Computed values

Task: estimate the harmonic transition-state theory on r2SCAN+rVV10//rev-vdW-DF2 result for the reaction cyclo[CH(O)CHCHCHCHCH]* → cyclo[CCH(O)CHCHCHCH]* + H* on Ru(10-11) (remark: the same calculation in rev-vdW-DF2 missed its lab check on barriers).
Answer: log10 of the forward rate constant in s⁻¹ (200 °C) 6.8, log10 of the forward rate constant in s⁻¹ (300 °C) 7.9, log10 of the forward rate constant in s⁻¹ (400 °C) 8.7 and log10 of the backward rate constant in s⁻¹ (300 °C, per site at unit coverages) 7.4